Computed values

GGA-PBEsol predicts that a (10-10) surface slab of BiIn2Te3 (about 8 Å thick ({211} on the underlying cubic axes), with Y for the outermost In) has an electronic density of states near the Fermi level (within about 0.2 eV) of 0.337 states/eV per atom. SCAN gives a (101) slab of L10 GaTi in P4/mmm, no. 123 (9.1 Å film) an electronic density of states near the Fermi level (within about 0.2 eV) of 0.916 states/eV per atom. GGA-PBEsol gives GaIn2Te2Se in P3m1, no. 156 an electronic density of states near the Fermi level (within about 0.2 eV) of 0.389 states/eV per atom, a G_VRH of 19.17 GPa, a polycrystalline Young's modulus (Hill) of 51.04 GPa, an elastic constant C11 of 77.69 GPa, an elastic constant C12 of 36.95 GPa and an elastic constant C13 of 39.27 GPa. LDA predicts that a (010) slab of NiCoGeSi in P2_1/m, no. 11 (8.1 Å film) has an electronic density of states near the Fermi level (within about 0.2 eV) of 0.578 states/eV per atom. r2SCAN+rVV10 predicts that RuCuAl4 in I422 has an electronic density of states near the Fermi level (within about 0.2 eV) of 0.463 states/eV per atom. PBE+D3(BJ) gives an atomically thin sheet of SnTiS4 in P2/m, no. 10 (3 layers) (remark: doubtful) an electronic density of states near the Fermi level (within about 0.2 eV) of 0.154 states/eV per atom. LDA predicts that an atomically thin sheet of MoPI in P6_3mc, no. 186 (1 layer) (remark: doubtful) has an electronic density of states near the Fermi level (within about 0.2 eV) of 0.524 states/eV per atom. r²SCAN gives an atomically thin sheet of CdGeSe3 in R3m, no. 160 (2 layers) an electronic density of states near the Fermi level (within about 0.2 eV) of 0.525 states/eV per atom. GGA-PBEsol gives a (11-20) slab of Al2CuNiPt in P3m1, no. 156 (8.1 Å film) an electronic density of states near the Fermi level (within about 0.2 eV) of 0.534 states/eV per atom. GGA-PBEsol gives a (11-20) slab of VTiZrN3 in P3m1, no. 156 (7.6 Å film) an electronic density of states near the Fermi level (within about 0.2 eV) of 0.586 states/eV per atom. LDA gives a (010) slab of PtCoGeSi in Pmc2_1, no. 26 (18.1 Å film) an electronic density of states near the Fermi level (within about 0.2 eV) of 0.334 states/eV per atom. WC predicts that a (110) slab of ordered Cs0.5K0.5 in P4/mmm, no. 123 (12.2 Å film) (remark: doubtful) has an electronic density of states near the Fermi level (within about 0.2 eV) of 0.931 states/eV per atom. GGA-PBEsol predicts that a (001) slab of Co4Ru in C2/m, no. 12 (15.8 Å film) has an electronic density of states near the Fermi level (within about 0.2 eV) of 1.492 states/eV per atom, a spin polarisation near the Fermi level of -26.30 % and a maximum site-projected spin moment of 1.655 Bohr magnetons. GGA-PBEsol gives a (010) slab of Sn2CuAu in Imm2, no. 44 (10.5 Å film) an electronic density of states near the Fermi level (within about 0.2 eV) of 0.454 states/eV per atom. GGA-PBEsol gives a (10-10) slab of diplatinum silicide in P-62m, no. 189 (5.6 Å film) an electronic density of states near the Fermi level (within about 0.2 eV) of 0.397 states/eV per atom. r²SCAN predicts that a (001) slab of copper disulfide in Pa-3, no. 205 (11.4 Å film) has an electronic density of states near the Fermi level (within about 0.2 eV) of 0.501 states/eV per atom.